Compound & System & Theory & Remark & Minimum interatomic distance between H of the adsorbed molecule and Si of the substrate surface [Å] & z(Ru, precursor) − z(top heavy atom, undisturbed layer) [Å] & sum of the Bader net atomic charges over the adsorbed molecule [e] \\
\hline
amorphous SiO2 with 4.1 OH per nm² & tricarbonyl(trimethylenemethane)ruthenium adsorbed on a full inhibitor layer of 2,2,6,6-tetramethyl-3,5-heptanedione (enol) (bound by Hthd + OH* → C11H19O2* + H2O; 1.4 per nm²), less one molecule per cell,, 1.45 nm² cell & r²SCAN+rVV10 & one patch of a glass that a learned potential made; the slab has a lower form & 2.97 & -1.5 & 0.00 \\